Computed values

formula  space group  case  method  remark  calculated surface bandgap Eg [eV]
PrSc3(BO3)4(10-2) surface  C2/c, No. 15  top layer half a plane of B4O12, then PrSc3  DFT (r2SCAN)  4f levels left out  3.88